With MACE-MPA-0 (machine-learned potential), we obtain for TiRhCuGa (F-43m) (keeping the TiRhCuSn lattice) a lowest zone-centre optic mode frequency (negative when imaginary) of 70.36 cm^-1.